With r2SCAN, we obtain for La3Pa2UN6 (space group C2/m) a NN Pa–N separation of 2.38 angstrom, a NN U–N separation of 2.38 angstrom and a NN La–N separation of 2.74 angstrom.
Calculations on C12H14O2S (space group P-1) with HSE06 yield a calculated band-gap energy of 4.41 eV.
Calculations on Co2Ni (space group P-3m1) with r2SCAN (remark: metallic, and in good metals electrons carry most of the heat) yield a PBEsol Wiedemann-Franz electronic thermal conductivity κel at 300 K of 370 W m-1 K-1, a bulk modulus divided by modulus of rigidity of 2.11, a longitudinal elastic wave velocity (vl) of 6.31 km/s, a transverse speed of sound of 3.40 km/s, an average sound speed v_avg of 3.80 km/s, a Debye temperature of 515 K and an amorphous limit of the lattice thermal conductivity of 1.5 W m-1 K-1.
With r2SCAN, we obtain for Ca2IrPtSn4 (space group Amm2) (remark: metallic, and in good metals electrons carry most of the heat) a bulk modulus divided by modulus of rigidity of 2.02, a longitudinal elastic wave velocity (vl) of 3.83 km/s, a transverse speed of sound of 2.09 km/s, an average sound speed v_avg of 2.33 km/s, a Debye temperature of 246 K and an amorphous limit of the lattice thermal conductivity of 0.56 W m-1 K-1.
With r²SCAN+rVV10, we obtain for Cr(C3H6O)2(SCN)2 (space group P-1) a NN H–C separation of 1.09 angstrom, a NN N–C separation of 1.18 angstrom, a NN C–O separation of 1.24 angstrom, a NN C–S separation of 1.62 angstrom and a NN N–Cr separation of 1.99 angstrom.
Calculations on GaPd3Sr4 (space group Pmm2) with r2SCAN yield a Drude plasma energy ħΩ_p of 2.96 eV, a vF,rms of 4.99 ×10⁵ m/s, a resistivity–mean free path product (ρλ) of 30.5 ×10⁻¹⁶ Ω m², a minimum plasma frequency of 1.91 eV, a largest intraband plasma frequency of 3.65 eV and a ρ0λ along the best axis of 21.5 ×10⁻¹⁶ Ω m².
Calculations on Ag3Ba2Pt (space group Fmmm) with r2SCAN yield an absorption cross section per unit volume of a small sphere in water from 400 to 700 nm of 22 μm²/μm³ and an absorption cross section per unit volume of a small sphere in water from 700 to 1350 nm of 8.2 μm²/μm³.
With r2SCAN, we obtain for Ag2PdPt (space group R3m) a product of resistivity and electron mean free path along the least favourable axis of 16.2 ×10⁻¹⁶ Ω m².